First-principles data

Task: estimate the B2GP-PLYP-D3(BJ)//ωB97X-D3(BJ) result for gaseous Mo(NtBu)F⁺ (triplet, cation of: (tert-butylimido)fluoromolybdenum) (remark: the singlet is spin-contaminated, so the true gap is probably about twice this; spin-contaminated).
Answer: ΔE(triplet → singlet) excluding zero-point energy 0.08 eV

Task: estimate the B2GP-PLYP-D3(BJ)//ωB97X-D3(BJ) result for gaseous MoO2(acac)⁻ (triplet, anion of: (acetylacetonato)dioxomolybdenum) (remark: the singlet is spin-contaminated, so the true gap is probably about twice this; a ground state's spin is unsure).
Answer: ΔE(triplet → singlet) excluding zero-point energy 0.03 eV

Task: estimate the B2GP-PLYP-D3(BJ)//ωB97X-D3(BJ) result for gaseous ZrH2 (name: zirconium dihydride) (remark: the singlet is spin-contaminated, so the true gap is probably about twice this).
Answer: ΔE(triplet → singlet) excluding zero-point energy 0.12 eV

Task: estimate the r2SCAN-D4//ωB97X-D3(BJ) result for gaseous CF2=CH⁺ (triplet, cation of: 2,2-difluorovinyl radical) (remark: a ground state's spin is unsure).
Answer: ΔE(triplet → singlet) excluding zero-point energy 0.19 eV